First-principles data

## gas-phase protolysis TaCp(CO)4 + N2H4 → Ta(NH2NH)(CO)4 + CpH
r²SCAN-D4//ωB97X-D3(BJ) results
remark: the same calculation in ωB97M-V missed its lab check on transition metals' reaction enthalpies
reaction enthalpy at 298 K: 110.0 kJ/mol

## a layer of atomic N on the Cu(111) surface, 5.9 N atoms/nm²
r²SCAN+rVV10 on rescaled rev-vdW-DF2 geometries results
remark: the same calculation in rev-vdW-DF2 missed its lab check on pure metals; metastable, as a structure with two adatoms bonded lies lower
mean adsorption energy per N atom (N taken from gaseous NH3 minus 3/2 H2, negative if exothermic): 2.15 eV